ordered Ba0.75Sr0.25BrI [I4mm] by TPSS (remark: doubtful: it includes the strain energy of another functional's geometry) => energy of mixing from BaBrI and SrBrI in the P4/nmm structure 3.061 meV/atom
BaSr3Br4I4 [I4mm] by DFT (PBEsol) (remark: doubtful: the cell and its end members may not have kept one structure) => energy of mixing from BaBrI and SrBrI in the P4/nmm structure 3.761 meV/atom